Simulation summary

3C-SiC in F-43m; PET-OMAD-S (machine-learned potential); energy relative to the P3m1 structure -2.08 meV/atom